[RPBE on r²SCAN geometries] excess Zr atom in non-crystalline Ru50Zr50, relaxed from the largest voids, mean over sites (remark: not checked against measurements; a learned potential made the glass): solution energy (against bulk Zr) = 0.02 eV
[PBEsol on r²SCAN geometries] hexagonal HfB2 (space group P6/mmm), potassium substituting for hafnium (KHf) (remark: not checked against measurements; may not be converged with the cell's size): solution energy (against bulk K and bulk Hf) = 7.29 eV